Computed values

Calculations on the (001) surface of LiBa2Cu3O6 (Fmmm) (ending in half a plane of Ba over 2 O, from the bulk band edges) with r²SCAN yield a CBM depth below vacuum of 1.8 eV.
With PBE0, we obtain for C on B's site next to C on B's site in BN (F-43m) a pairing energy (C(B)^1+ + C(B)^1+ -> (C(B)-C(B))^2+, energy cost of separating the pair) of -0.81 eV, a pairing energy (C(B)^0 + C(B)^1+ -> (C(B)-C(B))^1+, energy cost of separating the pair) of 0.53 eV and a pairing energy (C(B)^1- + C(B)^1+ -> (C(B)-C(B))^0, energy cost of separating the pair) of 1.54 eV.